| Formula | Space group | System | Theory | Remark | Result |
|---|---|---|---|---|---|
| h-BN | P63/mmc | defect pair of a B-on-N antisite and Be at the B position (B_N–Be_B), at the measured lattice, charge 0, spin 1/2, about Cs symmetry, nucleus: N with 3 B at 1.45 to 1.47 Å, 2.51 Å from the atom with the most spin, mean of 2 alike | PBEsol on HSE06 geometries | the sign means little, as η is near 1 | quadrupole coupling eQVzz/h of ¹⁴N 0.20 MHz |
| GaN | - | Au at an interstitial site (Au_i), charge 0, spin 1/2, about C1 symmetry, nucleus: N with 4 Ga at 1.93 to 1.98 Å, 3.08 Å from the atom with the most spin | DD-PBE0 on HSE06 geometries | the sign means little, as η is near 1 | quadrupole coupling eQVzz/h of ¹⁴N -0.45 MHz |
| AlN | - | defect pair of Mg at the Al position and Y at the Al position (Mg_Al–Y_Al), charge 0, spin 1/2, about Cs symmetry, nucleus: N with 2 Al at 1.87 to 1.88 Å, 1 Mg at 2.12 Å and 1 Y at 2.17 Å, with the most spin | r²SCAN on HSE06 geometries | - | quadrupole coupling eQVzz/h of ¹⁴N 4.57 MHz; net spin on the atom (in its Voronoi cell) 0.629 electrons |